DFT results

HSE06+D3 predicts that hexagonal Cl3I3La2 (#174) has a theoretical direct band gap of 3.79 eV, a D_calc of 5.21 g/cm^3 and an energy relative to competing phases of 22 meV atom⁻¹. r2SCAN+rVV10 gives trigonal Mg3Si2Te6 (#163) a theoretical direct band gap of 1.80 eV. HSE06 predicts that tetragonal Br4Cs2S (#123) has a theoretical direct band gap of 2.83 eV. HSE06 gives GaSbO4 (P21/c) a theoretical direct band gap of 3.16 eV.